At the PBE level, a neutral Ba-site vacancy in monoclinic BaTiO₃ (barium metatitanate) (Pm) (30-atom simulation cell) (remark: doubtful: the moment doesn't fit the electron count, so bands are partly filled on this k-mesh) shows a net magnetic moment of the simulation cell (spin only) of 1.44 Bohr magnetons and a largest single-site spin moment (m_max) of 0.167 Bohr magnetons.
At the PBEsol level, the (11-20) surface of BAlNP (R3m) (7.9 Å film) shows a calculated Eg of 0.88 eV.
At the PBE level, the (001) surface of Zr2N (P42/mnm) (8.2 Å film) shows an electron work function of 3.05 eV.
According to HSE06@PBE, the (010) face of monoclinic Ge₃SSeTe (Cm) (5.9 Å thick) has a VBM depth below vacuum of 4.95 eV.
According to SCC-DFTB (tight binding), the (101̄0) face of hcp metallic silver (14.9 Å thick) has a DOS within ~0.2 eV of EF of 0.319 states/eV per atom.
At the HSE06@PBE level, a two-dimensional structure of trigonal MoSeTe (P3m1) (3-layer stack) shows a calculated smallest valence-to-conduction band gap at the same k-point of 1.801 eV.
At the LDA level, the (010) face of herzenbergite (stannous sulfide) (10.1 Å thick) (remark: doubtful) shows an E_surf of 0.61 J/m^2.
At the HSE06 level, the (112̄0) face of trigonal ordered Mg₀.₅Cd₀.₅S (P3m1) (8.2 Å thick) shows a calculated Eg of 3.48 eV.
At the LDA level, orthorhombic PtAgPb (Imma) shows a cell length a of 5.537 angstrom, a cell parameter along the b axis of 5.702 angstrom, a c of 7.310 angstrom, a crystal density of 14.68 g/cc, a ⟨dNN⟩ of 2.789 angstrom and a mean separation ⟨d⟩ between lead and its 16 closest neighbors of 3.246 angstrom.
According to PBE, orthorhombic ordered Ge₀.₂₅Si₀.₇₅ (Fmm2) has a calculated electronic gap between occupied and empty levels of 0.122 eV and a calculated largest eigenvalue gap in the neighborhood of the Fermi level of 0.218 eV.
At the PBE+D2 level, Sb at the Se position in trigonal ordered MoSSe₀.₅Te₀.₅ (P3m1) (1 out of 4) (remark: doubtful: it includes the strain energy of another functional's geometry) shows a substitution energy of 1.58 eV.
At the PBE level, the (112̄0) face of trigonal MnNiSeTe (P3m1) (5.8 Å thick) shows an E_surf of 0.18 J/m^2.